Computed values

Crystal	Space group	System	Theory	Remark	Tensile surface stress τ averaged over in-plane directions [N/m]
InAsS	P21/m, No. 11	(0 0 1) surface, S-terminated, with In beneath	r2SCAN+rVV10	-	2.6
DyBi2O4Br	P4/mmm, No. 123	(1 0 2) surface, O-terminated, with O and Bi beneath	r²SCAN	4f levels left out	1.0
Mn2FeB2	P4/mbm, No. 127	(1 0 0) surface, terminated by half a layer of Fe, with B beneath	r²SCAN	-	2.9
Hg3CdTe4	Pmn21	(110) surface, ending in CdTe over HgTe	r2SCAN+rVV10	-	0.2
SrZrSe3	Pnma, No. 62	(1 0 1) surface, Se-terminated, with Sr beneath	r2SCAN+rVV10	-	0.3
BaIn2P2	P63/mmc	(10-10) surface, ending in In (out of InP) over P (out of InP) and Ba	r2SCAN+rVV10	-	0.3
Ca3Pd7Si4	C2/m	(010) surface, ending in Ca3Pd7Si4 over Ca3Pd7Si4	r²SCAN	-	1.4
NiIr2	Immm, No. 71	(0 0 1) surface, terminated by half a layer of Ni, with Ir beneath	r²SCAN	-	2.1
MgHg2CdS4	I-42m, No. 121	(0 0 1) surface, terminated by half a layer of Hg, with 2 S beneath	r2SCAN+rVV10	-	0.1
DyNi2P2	I4/mmm, No. 139	(1 0 3) surface, Ni-terminated, with P beneath	r²SCAN	-	1.8
Y3SiTe2	Immm, No. 71	(0 0 1) surface, Te-terminated, with Y beneath	r2SCAN+rVV10	-	0.7
RbNb4Br11	Pmma	(001) surface, ending in half a plane of Rb over Br	r2SCAN+rVV10	-	0.0